| formula | space group | case | method | remark | result |
|---|---|---|---|---|---|
| Hf3Se | Cmcm | lattice fixed to that of Ti3Se | r²SCAN | - | mean NN distance 2.585 Å; d_avg (Hf site to first-shell neighbours) 2.846 Å |
| Pb3ZnS2Se2 | R3m | lattice fixed to that of Pb3CdS2Se2 | GGA-PBEsol | - | mean NN distance 2.830 Å; average nearest-neighbor distance at the 6-coordinate Zn site 2.745 Å |
| orthorhombic MgSiN2 | Pna21 | +2.25% biaxial strain in the (100) plane, other dimensions held | r²SCAN | - | mean NN distance 1.844 Å; shortest Mg–neighbor distance in the first coordination shell 2.097 Å; longest Mg–neighbour distance in the first coordination sphere 2.173 Å |
| NiCu2Al3 | Cmmm | on the lattice of PtCu2Al3 | r²SCAN | - | mean NN distance 2.591 Å; average nearest-neighbor distance at the 12-coordinate Ni site 2.677 Å |
| SrTa2Si2C | P4/mmm | on the lattice of SrMo2Si2C | r²SCAN | - | mean NN distance 2.299 Å; average nearest-neighbor distance at the 2-coordinate Ta site 2.107 Å |
| h-BN | P63/mmc | +3.6% shear strain between [11-20] and [0001] | r2SCAN+rVV10 | - | mean NN distance 1.444 Å; shortest B–neighbor distance in the first coordination shell 1.444 Å; longest B–neighbour distance in the first coordination sphere 1.444 Å |
| CdMgSTe | Pmm2 | -2.25% biaxial strain in the (100) plane, other dimensions held | r²SCAN | - | mean NN distance 2.545 Å; shortest S–neighbor distance in the first coordination shell 2.447 Å; longest S–neighbour distance in the first coordination sphere 2.564 Å |
| Sr2AlTaO6 (strontium aluminum tantalate) | I4/m | lattice fixed to that of Sr2AlBiO6 | GGA-PBEsol | - | mean NN distance 2.121 Å; average nearest-neighbor distance at the 6-coordinate Ta site 2.006 Å |
| ordered Sn0.25Si0.25Ge0.5 | Pmm2 | uniaxially strained by -2.4% along [100], zero transverse strain | r²SCAN | - | mean NN distance 2.469 Å; shortest Si–neighbor distance in the first coordination shell 2.418 Å; longest Si–neighbour distance in the first coordination sphere 2.565 Å |
| Cs2K2OAt2 | I4/mmm | lattice fixed to that of Cs2Rb2OAt2 | r²SCAN | - | mean NN distance 3.084 Å; average nearest-neighbor distance at the 2-coordinate K site 2.872 Å |
| ZrCu6Al | P4/mmm | lattice fixed to that of ZrNi6Al | r²SCAN | - | mean NN distance 2.498 Å; average nearest-neighbor distance at the 12-coordinate Cu site 2.562 Å |
| KAgZnSeS | P-1 | on the lattice of KAgCdSeS | r²SCAN | - | mean NN distance 2.585 Å; average nearest-neighbor distance at the 4-coordinate Zn site 2.503 Å |
| Ag5Pd | R32 | lattice fixed to that of Ag5In | r²SCAN | - | mean NN distance 2.928 Å; average nearest-neighbor distance at the 12-coordinate Pd site 2.936 Å |
| ordered Mg0.5Zn0.5S | P-4m2 | +2% biaxial strain parallel to (001), zero out-of-plane strain | r²SCAN | - | mean NN distance 2.404 Å; shortest Zn–neighbor distance in the first coordination shell 2.384 Å; longest Zn–neighbour distance in the first coordination sphere 2.384 Å |
| BaMgO2 | Pmma | - | r²SCAN | doubtful: two programs disagree under PBEsol | mean NN distance 2.296 Å; average nearest-neighbor distance around Mg (CN = 6) 2.426 Å |
| HfZr5Al3N3 | Cm | lattice fixed to that of HfZr5Ga3N3 | r²SCAN | - | mean NN distance 2.409 Å; average nearest-neighbor distance at the 13-coordinate Al site 3.125 Å |